Computed values

r²SCAN+U run on LuVO3 (space group Pnma) finished: thermal pressure at 300 K (a) = 4.0 MPa/K, thermal pressure at 300 K (b) = 4.2 MPa/K, thermal pressure at 300 K (c) = 4.8 MPa/K
r2SCAN meta-GGA run on ZrTiAs (space group I4/mmm) finished: thermal pressure at 300 K (a) = 3.6 MPa/K, thermal pressure at 300 K (b) = 3.6 MPa/K, thermal pressure at 300 K (c) = 2.8 MPa/K
r2SCAN meta-GGA run on Nb5B6 (space group Cmmm) finished: thermal pressure at 300 K (a) = 3.9 MPa/K, thermal pressure at 300 K (b) = 4.5 MPa/K, thermal pressure at 300 K (c) = 4.4 MPa/K
r2SCAN meta-GGA run on Ge3Si (space group P-4m2) finished: thermal pressure at 300 K (a) = 1.2 MPa/K, thermal pressure at 300 K (b) = 1.2 MPa/K, thermal pressure at 300 K (c) = 1.2 MPa/K
r2SCAN meta-GGA run on Sr6CaHf(BO3)6 (space group R-3) finished: thermal pressure at 300 K (a) = 3.1 MPa/K, thermal pressure at 300 K (b) = 3.1 MPa/K, thermal pressure at 300 K (c) = 2.5 MPa/K
r2SCAN meta-GGA run on Zr5Ge3 (space group P63/mcm) finished: thermal pressure at 300 K (a) = 2.5 MPa/K, thermal pressure at 300 K (b) = 2.5 MPa/K, thermal pressure at 300 K (c) = 3.7 MPa/K
r2SCAN meta-GGA run on Tb2FeC4 (space group Ibam) finished: thermal pressure at 300 K (a) = 2.6 MPa/K, thermal pressure at 300 K (b) = 3.2 MPa/K, thermal pressure at 300 K (c) = 3.5 MPa/K
r2SCAN meta-GGA run on Ti5CuSb2 (space group I4/mcm) finished: thermal pressure at 300 K (a) = 4.3 MPa/K, thermal pressure at 300 K (b) = 4.3 MPa/K, thermal pressure at 300 K (c) = 3.9 MPa/K
r2SCAN meta-GGA run on Gd3ScO6 (space group R-3) finished: thermal pressure at 300 K (a) = 3.2 MPa/K, thermal pressure at 300 K (b) = 3.2 MPa/K, thermal pressure at 300 K (c) = 2.7 MPa/K
r2SCAN meta-GGA run on MgZnO2 (space group Pmc21) finished: thermal pressure at 300 K (a) = 2.0 MPa/K, thermal pressure at 300 K (b) = 2.0 MPa/K, thermal pressure at 300 K (c) = 1.6 MPa/K
r2SCAN meta-GGA run on Cr3AlB4 (space group Pmmm) finished: thermal pressure at 300 K (a) = 3.8 MPa/K, thermal pressure at 300 K (b) = 4.2 MPa/K, thermal pressure at 300 K (c) = 4.2 MPa/K
r2SCAN meta-GGA run on Nb4O5 (space group P42/nmc) finished: thermal pressure at 300 K (a) = 4.0 MPa/K, thermal pressure at 300 K (b) = 4.0 MPa/K, thermal pressure at 300 K (c) = 4.1 MPa/K
r²SCAN+rVV10 run on chalcopyrite copper aluminium ditelluride finished: thermal pressure at 300 K (a) = 1.4 MPa/K, thermal pressure at 300 K (b) = 1.4 MPa/K, thermal pressure at 300 K (c) = 1.4 MPa/K
r²SCAN+U run on Sc3VO6 (space group R-3) finished: thermal pressure at 300 K (a) = 4.3 MPa/K, thermal pressure at 300 K (b) = 4.3 MPa/K, thermal pressure at 300 K (c) = 3.2 MPa/K
r²SCAN+U run on Ga4V2O9 (space group P-3c1) finished: thermal pressure at 300 K (a) = 5.3 MPa/K, thermal pressure at 300 K (b) = 5.3 MPa/K, thermal pressure at 300 K (c) = 3.2 MPa/K
r²SCAN+U run on CoCrO4 (space group Cmcm) finished: thermal pressure at 300 K (a) = 2.7 MPa/K, thermal pressure at 300 K (b) = 1.9 MPa/K, thermal pressure at 300 K (c) = 2.2 MPa/K